First-principles data

DFT (r2SCAN) predicts that Pb substituting for Al (next to 9 Al and 3 Cr) in CrAl5 [C2/c] (1 in 30) (remark: doubtful) has a substitutional energy of 2.1 eV.
OFR2 predicts that Ga substituting for Al in NbCo3Al2 [P4/mmm] (1 in 8) (remark: doubtful: it includes the strain energy of another functional's geometry) has a substitutional energy of 0.6 eV.
hybrid DFT (HSE06) predicts that the point defect Se_{S} (site 3 of 4) in In5S7 [#12] (on 1 of 21 sublattice sites) has a substitutional energy of 0.1 eV.
WC gives Se substituting for Sb in Sr3BSbO3 [P63/mmc] (1 in 6) (remark: doubtful: it includes the strain energy of another functional's geometry) a substitutional energy of -0.2 eV.
BEEF-vdW predicts that the point defect Ir_{Co} in TaNbCo [#69] (on 1 of 12 sublattice sites) has a substitutional energy of -0.6 eV.
PBEsol+D3(BJ) gives the point defect Sb_{Sn} (site 2 of 2) in SnGeO4 [#47] (on 1 of 6 sublattice sites) (remark: doubtful: it includes the strain energy of another functional's geometry) a substitutional energy of 1.4 eV.
r2SCAN+SOC predicts that the point defect B_{Se} in rock-salt scandium monoselenide (on 1 of 16 sublattice sites) (remark: doubtful) has a substitutional energy of 1.3 eV.
r2SCAN+rVV10 predicts that Cd substituting for Fe in tetragonal Fe2B [I4/mcm] (1 in 16) (remark: doubtful: it includes the strain energy of another functional's geometry) has a substitutional energy of 2.8 eV.
PET-OMat-S (machine-learned potential) predicts that the point defect As_{Nb} in monoclinic indium niobate (on 1 of 4 sublattice sites) has a substitutional energy of 5.3 eV.
hybrid DFT (HSE06) gives Au substituting for Si in hexagonal WSi2 [P6222] (1 in 18) (remark: doubtful: it includes the strain energy of another functional's geometry) a substitutional energy of 1.7 eV.
MACE-MPA-0 (machine-learned potential) predicts that the point defect Os_{Fe} in FePd5Au2 [#139] (on 1 of 4 sublattice sites) has a substitutional energy of 1.9 eV.
TM predicts that the point defect Ga_{Si} (next to 4 C) in disilicon carbide [#119] (on 1 of 20 sublattice sites) (remark: doubtful: it includes the strain energy of another functional's geometry) has a substitutional energy of 0.2 eV.
rMS-RPBEl gives the point defect Si_{P} (site 2 of 3) in Ga4NP3 [#160] (on 1 of 12 sublattice sites) (remark: doubtful: it includes the strain energy of another functional's geometry) a substitutional energy of 1.8 eV.
MS0 predicts that the point defect Zr_{Sr} in SrY2Al9 [#166] (on 1 of 4 sublattice sites) (remark: doubtful: it includes the strain energy of another functional's geometry) has a substitutional energy of 0.4 eV.
PET-OMat-S (machine-learned potential) predicts that the point defect Ti_{Zr} in ZrWN2 [#187] (on 1 of 8 sublattice sites) has a substitutional energy of -0.2 eV.
DFT-PBEsol predicts that the point defect C_{B} (site 2 of 2) in TaNb2AlB8 [#191] (on 1 of 32 sublattice sites) has a substitutional energy of 1.9 eV.